crystal & symmetry & case & theory & remark & result & observed \\
\hline
Ca2BiTaO6 & R-3 & - & MS0 & - & hole conductivity effective mass (directional harmonic mean) 0.533 m_e & - \\
TaTiRu$_{3}$Co$_{3}$ & P4mm & - & rSCAN & - & formation energy from the elements -0.12 eV atom⁻¹ & - \\
Cd$_{3}$ZnSe$_{3}$Te & Pm & -0.8% biaxial strain in the (010) plane & r2SCAN & - & mean atomic volume 28.5 A^3/atom & - \\
NiPtAg2O4 & P2/m & - & PET-OMat-S (machine-learned potential) & without LO-TO splitting & highest Γ-point phonon frequency 611 cm-1 & - \\
La$_{4}$N$_{2}$S$_{3}$ & C2/c & +3% uniaxial strain along [010], other dimensions held & r²SCAN+D3(BJ)-ATM & - & average ε$_{∞}$ 6.217; static refractive index n(0) averaged over directions 2.493 & - \\
tetradymite (Bi$_{2}$Te$_{2}$S) & - & - & vdW-DF-C09 & without LO-TO splitting & highest Γ-point phonon frequency 198 cm-1 & - \\
wolframite-type nickel(II) molybdate & P2/c & +1% biaxial strain in the (010) plane & PBEsol & not the ground state & minimum optical phonon frequency ω$_{min}$ at the Γ point (imaginary modes negative) 108.9 cm-1 & - \\
YBi$_{3}$O$_{4}$Se$_{2}$ & Amm2 & -1% biaxial strain in the (001) plane & r2SCAN & - & ΔE vs. the undeformed cell 2.426 meV atom⁻¹; avg. in-plane stress (+ = tension) -2.202 GPa & - \\
CrIr5 & Cmmm & - & HSE06 & - & average DOS within approximately ±0.2 eV of the Fermi level 0.583 states/eV per atom; spin polarisation near the Fermi level 25.33 %; maximum local spin moment 2.977 μB & - \\
Sn2GePb9 & P3m1 & - & HISS & without LO-TO splitting & highest Γ-point phonon frequency 183 cm-1 & - \\
Y$_{5}$SbBi$_{4}$ & Immm & - & r2SCAN & without LO-TO splitting & highest Γ-point phonon frequency 163 cm-1 & - \\
MgBeZnSe3 & P3m1 & - & r2SCAN & - & mean atomic volume 22.0 A^3/atom & - \\
ZnCo2Ga & Fm-3m & - & N12 & - & calculated energy band gap 0.00 eV & - \\
Cu$_{2}$SiTeS$_{2}$ & Cc & - & HSE06 & - & formation energy from the elements -0.37 eV atom⁻¹ & - \\
Mg3STe2 & P-3m1 & - & r2SCAN & - & calculated E$_{g}$^dir 1.912 eV & - \\
MgZn$_{2}$S$_{2}$Se & P3m1 & - & r2SCAN & - & calculated energy band gap 2.27 eV & - \\
CoPdCu2N & P4/mmm & -3% biaxial strain in the (001) plane & PBEsol & doubtful & average DOS within approximately ±0.2 eV of the Fermi level 0.678 states/eV per atom; ΔE vs. the undeformed cell 22.05 meV atom⁻¹ & - \\
orthorhombic Ag$_{3}$Sn & - & -1.5% uniaxial strain along [010] & HISS & - & calculated energy band gap 0.00 eV & unstrained Ag3Sn (Pmmn): band gap 0 eV (a metal, no gap) \\
CsK2Br3 & Immm & at 6 GPa & PBEsol & - & minimum optical phonon frequency ω$_{min}$ at the Γ point (imaginary modes negative) 20.14 cm-1; average ε$_{∞}$ 3.034; static refractive index n(0) averaged over directions 1.742 & - \\
Sc$_{2}$RuCo$_{3}$ & R-3m & - & r2SCAN & doubtful: two programs disagree under PBEsol & net magnetization 0.74 μB/atom & - \\
LaAg$_{4}$In & F-43m & - & PBEsol & - & minimum optical phonon frequency ω$_{min}$ at the Γ point (imaginary modes negative) 48.15 cm-1 & - \\
Ta$_{6}$Te$_{3}$S & Amm2 & -1% uniaxial strain along [010] & r²SCAN+D3(BJ) & - & unit-cell edge length a 4.832 Å; b lattice parameter 4.777 Å; length of lattice vector c 18.44 Å; density 11.71 g/cc; average nearest-neighbor distance 2.736 Å; shortest S nearest-neighbour distance 2.564 Å & - \\
In$_{2}$C$_{3}$N$_{6}$ & C2/m & - & PBEsol & - & electron effective mass m* 0.58 m_e & - \\
Hf2TaAl & P4/mmm & - & rev-vdW-DF2 & without LO-TO splitting & highest Γ-point phonon frequency 287 cm-1 & - \\
Ta$_{4}$NbVN$_{6}$ & P-6 & - & r2SCAN & - & mean atomic volume 11.0 A^3/atom & - \\
CrB-type YGe & - & - & HSE06 & - & calculated energy band gap 0.00 eV & band gap 0 eV (metallic, no gap) \\
Sc$_{4}$HfRu & P4/mmm & - & LDA & - & formation energy from the elements -0.21 eV atom⁻¹ & - \\
BeZn3S3Se & R3m & - & RS-DDH & - & calculated E$_{g}$^dir 3.221 eV & - \\
Al$_{3}$BP$_{3}$As & Pmm2 & +1.5% biaxial strain in the (001) plane & MACE-MPA-0 (machine-learned potential) & - & ΔE vs. the undeformed cell 2.980 meV atom⁻¹; avg. in-plane stress (+ = tension) 1.667 GPa & - \\
CoNiP & P4/nmm & - & PBEsol & - & minimum optical phonon frequency ω$_{min}$ at the Γ point (imaginary modes negative) 103.2 cm-1 & - \\
Na$_{2}$CuAs & Cmcm & +2% uniaxial strain along [001] & HSE06 & - & mean atomic volume 21.4 A^3/atom & - \\
Cu$_{3}$Al & R-3m & - & HSE06 & - & formation energy from the elements -0.05 eV atom⁻¹ & Cu3Al (phase not stated): formation enthalpy -16.8 kcal/mol (298 K) \\